Computed values

Task: estimate the r2SCAN result for In3B2As5 (R3m, No. 160).
Answer: lowest zone-center optical phonon frequency (negative if imaginary) 31.81 cm^-1

Q: What does LDA give for C54 titanium digermanide (under uniaxial strain of -1.5% in the [001] direction, other dimensions fixed)?
A: The lowest zone-center optical phonon frequency (negative if imaginary) is 94.12 cm^-1.

Q: What does HSE06 give for rutile-type iridium oxide (under uniaxial strain of +2% in the [100] direction, other dimensions fixed)?
A: The lowest zone-center optical phonon frequency (negative if imaginary) is 186.6 cm^-1.

Task: estimate the rVV10 result for Te2O3F2 (P-1, No. 2) ((001) plane strained biaxially by -1%).
Answer: lowest zone-center optical phonon frequency (negative if imaginary) 70.80 cm^-1